{"formula": "HF attack on the germanium model cluster Ge(GeH3)F2-GeH3 with Ge–Ge bond rupture in aqueous solution", "case": "explicit solvation by 3 extra waters, 1 molar etchant, direct channel, not via an adduct", "xc": "B3LYP-D4/C-PCM", "remark": "this method missed its lab check; ωB97M-V's barriers for Ge and SiGe are far above those from measured etch rates", "free energy difference at 25 °C between the two points that fix the ωB97M-V barrier (upper minus lower) [kJ mol⁻¹]": 163.1}
{"formula": "reaction in which aqueous peracetic acid oxidizes the germanium–hydrogen bond of the GeH(SiH3)(OH)-H cluster model for SiGe", "case": "single-step oxidation in 1 M etchant, 3 extra water molecules treated explicitly", "xc": "B3LYP-D4/C-PCM", "remark": "this method missed its lab check; B3LYP-D4 and ωB97M-V disagree, so the saddle may be misplaced; ωB97M-V's barriers for Ge and SiGe are far above those from measured etch rates", "free energy difference at 25 °C between the two points that fix the ωB97M-V barrier (upper minus lower) [kJ mol⁻¹]": 79.1}